{"compound": "CH2NH* dissociation to CHNH* + H* at the (10-11) surface of ruthenium", "method": "optB88-vdW//rev-vdW-DF2", "remark": "not checked against measurements", "reaction energy with each species adsorbed separately [eV]": -0.50}
{"compound": "decomposition of adsorbed MoO(C2H4)Cl3 to adsorbed MoOCl3 and adsorbed C2H4 on the Mo(110) surface", "method": "RPBE//rev-vdW-DF2", "remark": "this method puts whole depositions too far uphill", "reaction energy with each species adsorbed separately [eV]": -0.59}